Simulation summary

The reaction HfCp2Me2 → Hf(C5H5)2Me* + Me* (HfCp2Me2 = bis(cyclopentadienyl)dimethylhafnium) on TiN (100), bare (1.16 nm² periodic slab model) was studied in r²SCAN+rVV10, where its Bader charge of the reacting Ti atom at the transition state equals 1.78 e, its Bader charge of the reacting Hf atom at the transition state equals 1.91 e and its Bader charge of the reacting C atom at the transition state equals -0.53 e.

The reaction OH* + aniline → NHPh* + H2O on a-TiO2 slab with 4.1 surface OH per nm² (1.46 nm² periodic slab model) was studied in r²SCAN+rVV10 (remark: one patch of a glass that a learned potential made), where its Bader charge of the reacting Ti atom at the transition state equals 2.35 e, its Bader charge of the reacting O atom at the transition state equals -1.20 e, its Bader charge of the reacting N atom at the transition state equals -1.28 e and its Bader charge of the reacting H atom at the transition state equals 0.57 e.